First-principles data

Task: estimate the r2SCAN+rVV10 result for Cs₃CaGe₂Br₉ in P3̄m1, #164.
Answer: electrons per atom (filled shells, Cs 5p) 6.0, band centre from the valence band top (filled shells, Cs 5p) -7.79 eV, electrons per atom (filled shells, Ge 4s) 1.9, band centre from the valence band top (filled shells, Ge 4s) -6.47 eV, electrons per atom (filled shells, Ge 4p) 1.7 and electrons per atom (filled shells, Br 4p) 5.6

Task: estimate the r2SCAN+rVV10 result for BaHgNpBr₆ in P312, #149.
Answer: field gradient Vzz (Ba) 5.12 ×10²¹ V/m², field gradient's asymmetry (Ba) 0.00, quadrupole coupling size (Ba) 29.2 MHz, highest NQR line (Ba) 14.6 MHz, field gradient Vzz (Br) 9.88 ×10²¹ V/m² and field gradient's asymmetry (Br) 0.62